Calculated properties

Re on Al's site paired with one Al vacancy in Al6Re (Cmcm) was studied in RPBE (remark: the same calculation in r2SCAN missed its lab check on diffusion in compounds), where its defect formation energy (effective), E$_f$^eff, for the on-stoichiometry crystal at 300 °C equals 2.91 eV.
Within PBEsol, the Al vacancy on Al-terminated D513 Cu2Al3(0001) (as-cleaved surface cell kept, top atoms shifted to the lowest minimum found) (remark: not checked against measurements; this form of the face wouldn't be stable in equilibrium) is found to have an effective formation energy, measured from the perfectly stoichiometric bulk crystal at 300 °C of 1.06 eV.
the Al adatom on Al-terminated D022 Al3V(101) (ideal cut, lowest-energy termination) was studied in r2SCAN (remark: not checked against measurements; uses lower magnetic states in which it wasn't relaxed; this ideal face wouldn't be stable in equilibrium), where its effective formation energy, measured from the perfectly stoichiometric bulk crystal at 300 °C equals -0.47 eV.
Within PBEsol, Os on Al's site paired with one Al vacancy in Os2Al3 (I4/mmm) (remark: the same calculation in r2SCAN missed its lab check on diffusion in compounds; its lowest form is Os vacancy plus 2 × Os on Al's site; uses lower magnetic states in which it wasn't relaxed) is found to have a defect formation energy (effective), E$_f$^eff, for the on-stoichiometry crystal at 300 °C of 2.89 eV.
Within PBEsol, the Si adatom on Si-terminated A15 Mo3Si(110) (ideal cut, lowest-energy termination) (remark: not checked against measurements) is found to have an effective formation energy, measured from the perfectly stoichiometric bulk crystal at 300 °C of 0.41 eV.
Within PBEsol, the Al vacancy on Al-terminated θ-CuAl2(001) (without reconstruction, thermodynamically most stable termination) (remark: not checked against measurements) is found to have an effective formation energy, measured from the perfectly stoichiometric bulk crystal at 300 °C of 0.73 eV.
Within RPBE, substitutional Al on the Hf sublattice paired with a single Hf vacancy in Al$_3$Hf intermetallic (I4/mmm) (D0₂₂ phase) (remark: the same calculation in r2SCAN missed its lab check on diffusion in compounds; its lowest form is 2 × Hf vacancy plus Al interstitial) is found to have a defect formation energy (effective), E$_f$^eff, for the on-stoichiometry crystal at 300 °C of 3.45 eV.
a single Al adatom on the mixed Al–Cu-terminated C2/m CuAl(001) surface (most stable ideal bulk termination, β = 125° cell setting) was studied in RPBE (remark: not checked against measurements), where its effective formation energy, measured from the perfectly stoichiometric bulk crystal at 300 °C equals 0.30 eV.
Within RPBE, the silicon self-interstitial (Si$_{\mathrm{i}}$) in hafnium silicide (HfSi) (Pnma) (remark: not checked against measurements) is found to have a defect formation energy (effective), E$_f$^eff, for the on-stoichiometry crystal at 300 °C of 4.44 eV.
Within RPBE, Al-Mo divacancy in Al5Mo (R-3c) (remark: the same calculation in r2SCAN missed its lab check on diffusion in compounds) is found to have a defect formation energy (effective), E$_f$^eff, for the on-stoichiometry crystal at 300 °C of 1.72 eV.
Within PBEsol, V_PtV_Al in Pt$_2$Al$_3$ intermetallic (P$\bar{3}$m1) (remark: the same calculation in r2SCAN missed its lab check on diffusion in compounds) is found to have a defect formation energy (effective), E$_f$^eff, for the on-stoichiometry crystal at 300 °C of 2.90 eV.
Within PBEsol, the La vacancy on the La-terminated C15-Al$_2$La(331) surface (without reconstruction, thermodynamically most stable termination) (remark: not checked against measurements; this ideal face wouldn't be stable in equilibrium) is found to have an effective formation energy, measured from the perfectly stoichiometric bulk crystal at 300 °C of 0.84 eV.
Within PBEsol, the Si adatom on Si-terminated ThSi2-type LaSi2(112) (ideal cut, lowest-energy termination) (remark: not checked against measurements; this ideal face wouldn't be stable in equilibrium) is found to have an effective formation energy, measured from the perfectly stoichiometric bulk crystal at 300 °C of -0.05 eV.
Within r2SCAN, substitutional Ni on the Al sublattice paired with a single Al vacancy in NiAl intermetallic (Pm$\bar{3}$m) (remark: this method missed its lab check on diffusion in compounds; its lowest form is Ni vacancy plus 2 × Ni on Al's site) is found to have a defect formation energy (effective), E$_f$^eff, for the on-stoichiometry crystal at 300 °C of 1.87 eV.
Within RPBE, the Pd adatom on the Fe$_2$P-type Pd$_2$Si(10$\bar{1}$1) surface with Pd termination (without reconstruction, thermodynamically most stable termination) (remark: not checked against measurements; the crystal distorts easily, so it may depend on the cell) is found to have an effective formation energy, measured from the perfectly stoichiometric bulk crystal at 300 °C of 0.08 eV.
Substitutional Pd on the Al sublattice paired with a single Al vacancy in Pd$_2$Al$_3$ intermetallic (P$\bar{3}$m1) was studied in RPBE (remark: the same calculation in r2SCAN missed its lab check on diffusion in compounds; its lowest form is 2 × Al vacancy plus Pd interstitial), where its defect formation energy (effective), E$_f$^eff, for the on-stoichiometry crystal at 300 °C equals 3.53 eV.
Within RPBE, the Mo adatom on Al-terminated A15 Mo3Al(111) (without reconstruction, thermodynamically most stable termination) (remark: not checked against measurements; its lowest form is Mo on Al's site plus Al adatom; uses lower magnetic states in which it wasn't relaxed; this ideal face wouldn't be stable in equilibrium) is found to have an effective formation energy, measured from the perfectly stoichiometric bulk crystal at 300 °C of -0.03 eV.
Within RPBE, the cobalt vacancy (VCo) in cobalt silicide (CoSi) (P2$_1$3) (remark: the same calculation in r2SCAN missed its lab check on diffusion in compounds) is found to have a defect formation energy (effective), E$_f$^eff, for the on-stoichiometry crystal at 300 °C of 1.14 eV.